Calculated properties

* the reaction Mo(cyclo[C(CHCH3)CHCHCHCHCH])(PhEt)* → Mo(PhEt)* + cyclo[C(CHCH3)CHCHCHCHCH]* on Mo(110), PhEt: ethylbenzene: r2SCAN+rVV10//rev-vdW-DF2 (remark: the same calculation in rev-vdW-DF2 missed its lab check; the barrier may be far too high, as the path may not begin at the reactant's lowest pose) activation barrier from the adsorbed reactant 0.85 eV
* Ta lattice-matched in-plane to an Pt(111) substrate: r2SCAN+rVV10 lower principal misfit strain (positive if stretched) (against its own bcc (110)) -15.7 %, higher principal misfit strain (positive if stretched) (against its own bcc (110)) 3.2 %, biaxial misfit strain (positive if stretched) (against fcc (111) at the same volume per atom) -5.4 %
* Si₂H₆ on 2×1-reconstructed Si₀.₅Ge₀.₅(100) with both atoms of each dimer capped by one H, adsorbed without dissociation, 0.82/nm²: r2SCAN+rVV10 (remark: one random arrangement of the alloy) deformation energy of the surface 0.01 eV, deformation energy of the adsorbate 0.05 eV, interaction energy of the deformed adsorbate and surface -0.42 eV, nonlocal dispersion term of the adsorption energy -0.27 eV
* aqueous-phase Si–H scission by OH⁻ in the Si(SiH₃)₂(OH)-H cluster model of Si, 3 additional explicit H₂O, etchant at 1 mol L⁻¹, associative reaction path: B3LYP-D4/C-PCM (remark: this method missed its lab check) Gibbs energy rise at 25 °C (between the two points that set ωB97M-V's barrier) 66.4 kJ/mol
* gaseous Mo(C4H6), name: (butadiene)molybdenum: binary-encounter-Bethe (BEB) theory on Hartree-Fock orbitals with an ωB97M-V threshold (remark: not checked against measurements; Hartree-Fock's electronic state may differ from DFT's; a ground state's spin is unsure) total electron-impact ionization cross section at 50 eV 16.8 Å², total electron-impact ionization cross section at 70 eV 17.2 Å², total electron-impact ionization cross section at 100 eV 16.4 Å², total electron-impact ionization cross section at 200 eV 12.8 Å², total electron-impact ionization cross section at 500 eV 7.39 Å², total electron-impact ionization cross section at 1000 eV 4.46 Å²
* unsupported (110) nanosheet comprising 3 cationic layers of c-HfO₂ (Fm-3m), clean surface, symmetry-constrained: one-shot HSE06 on r2SCAN+rVV10 orbitals and geometries (remark: not checked against measurements; keeps its phase only while its symmetry is held; the k-mesh can miss a band edge) ionisation energy (mean of both faces) 5.15 eV, electron affinity (mean of both faces) 1.47 eV, calculated band gap (counting any surface states) 3.7 eV
* gaseous As(SiMe3)Cl2: PBE0-D3(BJ) As-Si distance (centre to ligand) 2.411 Å, As-Cl distance (centre to ligand) 2.196 Å, intrinsic atomic orbital charge on the central As 0.41 e, Bader charge on the central As 0.42 e
* surface reaction CH₃OH* + O* ⟶ CH₃O* + OH* on the Ru(0001) slab: r2SCAN+rVV10//rev-vdW-DF2 (remark: the same calculation in rev-vdW-DF2 missed its lab check) activation barrier from the separately adsorbed reactants 0.56 eV
* cleavage of hydrogen from surface-bound C₂H₅, with CH₃CH and H both staying adsorbed, on Mo₅Si₃(110) terminated by silicon: optB88-vdW//rev-vdW-DF2 (remark: the same calculation in rev-vdW-DF2 missed its lab check; the barrier may be too low, as DFT didn't follow the whole path) activation barrier from the adsorbed reactant 0.83 eV
* surface reaction Al(CH₃CH(CH₃)O)(C₂H₅)(ads) → Al(C₂H₅)(ads) + CH₃CH(CH₃)O(ads) on the Al termination of Al₃Ti(110): r2SCAN+rVV10//rev-vdW-DF2 (remark: this method puts whole depositions too far uphill) reaction energy (each species adsorbed separately) 0.40 eV
* dissociative electron attachment to gas-phase RuF₃Cl yielding RuF₂Cl⁻ + F: B2GP-PLYP-D3(BJ)//ωB97X-D3(BJ) (remark: not checked against measurements; a ground state's spin is unsure) thermochemical threshold energy at 0 K -0.01 eV
* amorphous gallium zinc oxide with an atomic Ga:Zn ratio of 5:1, Ga atom (with a share of the trapped electrons; neighbours O at 1.97, 1.98, 1.99 and 2.05 Å; nearest metal Ga at 2.64 Å; 1.64 Å from the defect) at an O vacancy (charge 0; the missing O was bonded to 3 Ga; nearest metals Ga at 1.6 Å, Ga at 1.6 Å, Ga at 2.3 Å, Ga at 3.3 Å and Ga at 3.7 Å): LAK ΔSCF on r2SCAN geometries (remark: not checked against measurements; a learned potential made the glass) core-level Ga 2p binding-energy shift (relative to its element's mean in the defect-free film) -0.04 eV